First-principles data

monoclinic LiNa4IO6 (#12); HSE06; calculated band gap 4.14 eV
monoclinic BiNdNa2S4 (#10); HSE06 (remark: 4f levels left out); calculated band gap 2.61 eV
KGaI2 (Cm); HSE06; calculated band gap 2.52 eV
RbLaPdO3 (C2/m); HSE06; calculated band gap 2.14 eV
trigonal TaBaSbO6 (#163); HSE06; calculated band gap 4.62 eV
triclinic Sb2S6O21 (#2); r²SCAN+rVV10; calculated band gap 4.99 eV
orthorhombic VLiNa2O4 (#31); HSE06; calculated band gap 5.66 eV
orthorhombic ScHgCsSe3 (#63); HSE06; calculated band gap 2.28 eV
Mg6IrGa2 (P-62m); r2SCAN; calculated band gap 0.00 eV
triclinic C14H14F3NO2 (#2); HSE06; calculated band gap 5.29 eV
orthorhombic Ir3Sr2As4 (#69); r2SCAN; calculated band gap 0.00 eV
orthorhombic CdBaRb2Sb2 (#26); r²SCAN+rVV10; calculated band gap 0.52 eV
La3Mg7Cu4 (C2/m); r2SCAN; calculated band gap 0.00 eV
orthorhombic Mn2OF3 (#74); HSE06; calculated band gap 1.37 eV
triclinic C13H18O2 (#2); HSE06; calculated band gap 5.78 eV
trigonal Au2Pd7 (#162); r2SCAN; calculated band gap 0.00 eV
triclinic C10H16N4O2 (#2); HSE06; calculated band gap 5.33 eV
tetragonal ScLaBaO4 (#107); HSE06; calculated band gap 4.42 eV
tetragonal Ga2Ag4Sr (#136); r2SCAN; calculated band gap 0.00 eV
LaCuZn (Pmma); r2SCAN; calculated band gap 0.00 eV
Li3TiF8 (Cmcm); r2SCAN; calculated band gap 2.06 eV
rhombohedral NbKO3; HSE06; calculated band gap 3.68 eV
tetragonal AuNaRb2F6 (#87); r2SCAN; calculated band gap 1.87 eV
K2NaUSe4 (P2/m); HSE06; calculated band gap 1.80 eV